compound, symmetry, system, theory, remark, net magnetic moment [μB per atom]
dicobalt germanide, Pnma, -, PW91, -, 0.3
TiV2NbO8, Pm, +1.5% uniaxial strain along [001], PBEsol, -, 0.2
VBrCl, Cm, pressure: 0.5 GPa, PBE0, -, 0.0
CuZnO2, P4/mmm, keeping the ZnCdO2 lattice, LDA, -, 0.0
RuCoAl, Cmcm, -, PBEsol, -, 0.6
nickel carbonate, R-3c, "(0001) biaxial strain, ε = -0.5%", mBJ, -, 0.0
manganese aluminum boride MAB phase, -, -, PBEsol, -, 0.1
PbV6Zr2O18, P-1, -, PBE+U, -, 0.0
VWSSe3, P3m1, +1% biaxial strain in the (0001) plane, PBE, -, 0.1
Ni5Hf, F-43m, pressure: 10 GPa, PBE, -, 0.0
Ga2Au2Gd, P4/nmm, -, PBE+U, -, 0.0
lithium nickel oxide, P4/mmm, "(110) biaxial strain, ε = -0.75%", PBEsol, -, 0.0
HfZrCo6B, P4mm, -, PBE, -, 0.3
ZnCoSn2S4, P4/mmm, keeping the Pb2CoZnS4 lattice, optB86b-vdW, doubtful, 0.2
Cr2K5RbO7, Pc, -, r2SCAN, -, 0.0
vanadium dioxide, Pnma, -, PBE, -, 0.3
La4Fe3O10, I4/mmm, -, r2SCAN, doubtful, 0.7
PtRhCs4F12, P-3m1, -, PW91, -, 0.1
VCr2Sn, Fm-3m, -, WC, doubtful, 0.7
Pt2FeMn, I-4m2, under uniaxial strain of -1% in the [001] direction, PBE, -, 0.1
YFe3NiC, P6/mmm, -, PBE, -, 0.8
FeCdTe2, P-4m2, "(001) biaxial strain, ε = +3%", PBE, -, 0.0
Mn2SbBr, R3m, -, rev-vdW-DF2, -, 0.0
ordered Sc0.5In0.5Co3N, P4/mmm, -, r2SCAN, -, 0.7
double perovskite IrLaBa2O6, R-3, "ε_biax = +2.4% in the (0001) plane, all other strains zero", HSE06, -, 0.2
Fe4TaHf, P6_3mc, -, PBE, -, 1.0
ZnCu3O4, Cmmm, -, PBEsol, doubtful, 0.1
MnAg, Pm-3m, -, r2SCAN, not the ground state, 2.2
CoFe7, Pmmm, -, revPBE, doubtful, 0.4
MoCr2N3, Immm, -, LDA, -, 0.7
manganese telluride, Fm-3m, -, r2SCAN, not the ground state, 2.5
HfMoN2F2, P-4m2, on the lattice of HfZrN2F2, TPSS, -, 0.3